Computed values

[Boltzmann equation in r2SCAN, with W's mass set to 27] Al2WO6 in P-31m, #162, temperature: 300, grain: 20, mass of: W, mass: 27.0: mean lattice thermal conductivity in grains of 20 nm at 300 K by the Boltzmann equation in r2SCAN, with one element's mass changed = 12.61 W/(m K)
[r2SCAN+rVV10] K2HfTe2Cl in P63/mmc: density = 5.02 g/cm³, energy above competing phases = 41 meV/atom, cohesive energy = 3.92 eV/atom, states at Fermi level = 0.34 per eV per atom
[Boltzmann equation in r2SCAN] BeSiS3 in Pmna, #53: share of the lattice thermal conductivity that is tunnelling between modes at 300 K by the Boltzmann equation in r2SCAN = 4.76 %, ratio of the best direction's lattice thermal conductivity to the worst's at 300 K by the Boltzmann equation in r2SCAN = 1.47, lattice thermal conductivity in r2SCAN at 300 K in the worst direction = 7.80 W/(m K), mean width of the phonons, as a share of their frequency, at 300 K by the Boltzmann equation in r2SCAN = 0.69 %, mean lattice thermal conductivity at 300 K by the Boltzmann equation in r2SCAN = 9.23 W/(m K)
[DFT-r2SCAN] YTiRuO6 in P312: density = 5.07 g/cm³, energy above competing phases = 23 meV/atom, cohesive energy = 6.22 eV/atom
[DFT-r2SCAN] wolframite-type ScNbO4 in P2/c: formation energy = -3.4 eV/atom
[DFT-r2SCAN] AgGa3 in R-3m: formation energy = 0.1 eV/atom
[Boltzmann equation in r2SCAN+rVV10, with Si's mass set to 72.6] Zn3SiP2Se2 in P-4m2, #115, temperature: 300, mass of: Si, mass: 72.6: share of the lattice thermal conductivity that is tunnelling between modes at 300 K by the Boltzmann equation in r2SCAN, with one element's mass changed = 0.61 %, share of the heat-carrying phonons' scattering that is by four-phonon collisions at 300 K by the Boltzmann equation in r2SCAN, with one element's mass changed = 12.0 %, free path beyond which half of the heat is carried at 300 K by the Boltzmann equation in r2SCAN, with one element's mass changed = 211.8 nm, lattice thermal conductivity along a at 300 K by the Boltzmann equation in r2SCAN, with one element's mass changed = 19.06 W/(m K), lattice thermal conductivity along b at 300 K by the Boltzmann equation in r2SCAN, with one element's mass changed = 19.06 W/(m K), lattice thermal conductivity along c at 300 K by the Boltzmann equation in r2SCAN, with one element's mass changed = 12.48 W/(m K)
[DFT-r2SCAN] double perovskite Sr2CdTeO6: net magnetic moment = 0.0 μB/atom